Simulation summary

FeIrY (No. 74) was studied in DFT-r2SCAN, where its Fe–Fe nearest-neighbor distance equals 2.55 Å, its shortest Fe–Ir bond length equals 2.63 Å and its shortest Y–Fe bond length equals 3.01 Å.

CaGe₂IrZn (No. 119) was studied in DFT-r2SCAN, where its shortest Ir–Ge bond length equals 2.50 Å, its shortest Zn–Ge bond length equals 2.50 Å and its shortest Ca–Ge bond length equals 3.17 Å.

Cu₂NpSe₅Sr₂ (No. 12) was studied in r2SCAN+rVV10, where its shortest Cu–Se bond length equals 2.43 Å, its shortest Np–Se bond length equals 2.81 Å and its shortest Sr–Se bond length equals 3.06 Å.

Ca5Sn3S11 (P-1) was studied in r2SCAN+rVV10, where its shortest Sn–S bond length equals 2.34 Å and its shortest Ca–S bond length equals 2.73 Å.

KCaTiCl6 (C2/c) was studied in r2SCAN+U+rVV10, where its shortest Ti–Cl bond length equals 2.43 Å, its shortest Ca–Cl bond length equals 2.71 Å and its shortest K–Cl bond length equals 3.07 Å.

ordered BaTe₀.₅Se₀.₅ (No. 59) was studied in r2SCAN+rVV10, where its shortest Ba–Se bond length equals 3.30 Å and its shortest Ba–Te bond length equals 3.42 Å.

Within DFT-r2SCAN, AlIn₅La₆ (No. 71) is found to have a shortest La–Al bond length of 3.35 Å and a shortest La–In bond length of 3.38 Å.

CdF₈GeLi₂ (No. 65) was studied in DFT-r2SCAN, where its shortest Ge–F bond length equals 1.78 Å, its shortest Li–F bond length equals 1.95 Å and its shortest Cd–F bond length equals 2.09 Å.

Hf6Zr2Fe (P-62m) was studied in DFT-r2SCAN, where its shortest Hf–Fe bond length equals 2.59 Å and its shortest Hf–Zr bond length equals 3.05 Å.

Nb4Fe3Si5 (Amm2) was studied in DFT-r2SCAN, where its shortest Fe–Si bond length equals 2.35 Å, its Fe–Fe nearest-neighbor distance equals 2.40 Å, its Nb–Nb nearest-neighbor distance equals 2.77 Å and its shortest Nb–Si bond length equals 2.77 Å.

N₆NpSr₂U (No. 12) was studied in DFT-r2SCAN, where its shortest Np–N bond length equals 1.92 Å, its shortest U–N bond length equals 2.06 Å and its shortest Sr–N bond length equals 2.70 Å.

BaCa₂CdCl₈ (No. 10) was studied in r2SCAN+rVV10, where its shortest Cd–Cl bond length equals 2.61 Å, its shortest Ca–Cl bond length equals 2.72 Å and its shortest Ba–Cl bond length equals 3.01 Å.

Within DFT-r2SCAN, CsLaO₈Te₃ (No. 2) is found to have a shortest Te–O bond length of 1.85 Å, a shortest La–O bond length of 2.41 Å and a shortest Cs–O bond length of 3.09 Å.

Within DFT-r2SCAN, As₂Ca₂Ni (No. 36) is found to have a shortest Ni–As bond length of 2.37 Å and a shortest Ca–As bond length of 2.86 Å.

Within DFT-r2SCAN, HfMo₆Nb₅ (No. 71) is found to have a shortest Nb–Mo bond length of 2.77 Å and a shortest Hf–Mo bond length of 2.82 Å.

La3TiN4 (Pmn21) was studied in DFT-r2SCAN, where its shortest Ti–N bond length equals 1.91 Å and its shortest La–N bond length equals 2.33 Å.

Within DFT-r2SCAN, MnNiCu2 (P4/mmm) is found to have a Cu–Cu nearest-neighbor distance of 2.53 Å and a shortest Mn–Ni bond length of 2.53 Å.

Within DFT-r2SCAN, Sr2Au7Ge (P-4m2) is found to have an Au–Au nearest-neighbor distance of 2.67 Å, a shortest Au–Ge bond length of 2.76 Å and a shortest Sr–Au bond length of 3.25 Å.

Within r2SCAN+rVV10, Cl₄PdS (No. 15) is found to have a shortest S–Cl bond length of 2.03 Å and a shortest Pd–Cl bond length of 2.31 Å.

ordered FeAs₀.₅P₀.₅ (No. 26) was studied in DFT-r2SCAN, where its shortest Fe–P bond length equals 2.23 Å and its shortest Fe–As bond length equals 2.33 Å.

germanium oxide (No. 60) was studied in DFT-r2SCAN, where its shortest Ge–O bond length equals 1.86 Å.

Within DFT-r2SCAN, ordered Rb₀.₅K₀.₅AlSn (No. 99) is found to have a shortest Al–Sn bond length of 2.84 Å, a shortest K–Sn bond length of 3.50 Å and a shortest Rb–Sn bond length of 3.59 Å.

Hf3WAl8 (R3m) was studied in DFT-r2SCAN, where its Al–Al nearest-neighbor distance equals 2.58 Å, its shortest Hf–Al bond length equals 2.97 Å and its shortest W–Al bond length equals 3.02 Å.

Within DFT-r2SCAN, O₆Pd₃Y (No. 65) is found to have a shortest Pd–O bond length of 1.97 Å and a shortest Y–O bond length of 2.29 Å.